DFT results

1. gallium nitride (space group P63mc), cleavage fracture on a (10-10) plane decorated with B_Ga substitutional defects, WZ phase, B coverage of the plane 1.51 nm⁻² = 1 per 4 primitive surface cells, cell charge q = 0, interlayer distance at the cut 1.84 Å, both surfaces Ga–N terminated: r2SCAN+rVV10 on r2SCAN geometries (remark: not checked against measurements) segregation energy per B atom from the bulk to the relaxed fracture surface (negative for an embrittler) -1.78 eV, relative change in relaxed W_sep vs. the pure crystal -10.5 %, relaxed work of separation W_sep (both surfaces combined) 3.69 J/m^2